Formula, Case, Method, Remark, "Log10 of the rate constant of crossing the barrier in s⁻¹ (from the adsorbed state, 100 °C)", "Log10 of the rate constant of crossing the barrier in s⁻¹ (from the adsorbed state, 200 °C)", "Log10 of the rate constant of crossing the barrier in s⁻¹ (from the adsorbed state, 300 °C)", "Log10 of the rate constant of crossing the barrier in s⁻¹ (from the adsorbed state, 400 °C)"
"hydroxylated α-cristobalite SiO₂(101) (single silanols, 4.9 OH/nm²)", "reaction O-AlMe2* + MeNH2 → O-AlMe(NHMe)* + CH4 (co-reactant's ligand exchange; following O-H* + AlMe3 → O-AlMe2* + CH4; the grafted Al is bonded to one O and one OH of the surface), 1.63 nm² supercell", transition-state theory on HSE06-D3(BJ)//r2SCAN+rVV10 with a ωB97M-V cluster correction, r2SCAN+rVV10 missed its lab check on barriers, -1.4, 1.4, 3.2, 4.5